DFT results

tetragonal Al₅Ir₄Rh(110) (P4/mmm), 8.5 Å thick layer
functional: DFT (PBEsol)
work function: 5.12 eV

MgAl2O4 (Cmcm), Ta substituting for Mg, 1 in 10
functional: Hartree-Fock
computed gap between filled and empty levels: 8.941 eV

hexagonal AsCoFe (P6̄2m)
functional: HISS
density of states within about 0.4 eV of the Fermi level: 0.181 states/eV per atom
spin polarisation near the Fermi level: 9.95 %
largest spin moment on one atom: 3.247 μB

monoclinic MnMo₆Te₆ (C2/m), neutral oxygen interstitial, 26-atom supercell
functional: DFT (PBEsol)
remark: not the ground state
density of states within about 0.4 eV of the Fermi level: 0.243 states/eV per atom
spin polarisation near the Fermi level: -27.27 %
net spin moment of the cell: 9.549 μB
largest spin moment on one atom: 4.547 μB

tetragonal SiV₇(100) (I4/mmm), 4.2 Å thick layer
functional: DFT (PBEsol)
work function: 4.56 eV

monoclinic tungsten diarsenide (C2/m), iron dopant on a tungsten site, 1-in-12 replacement
functional: HSE06 hybrid DFT
substitution energy: 1.39 eV

tetragonal AsFLaRh (P4/nmm)
functional: rVV10
remark: doubtful: the average over energy may be far from the value at the Fermi level itself, and can even change the other way
density of states within about 0.2 eV of the Fermi level: 0.464 states/eV per atom

hexagonal N₂WZn(112̄0) (P6₃/mmc), 4.3 Å thick layer
functional: HSE06 hybrid DFT
ionization potential: 4.36 eV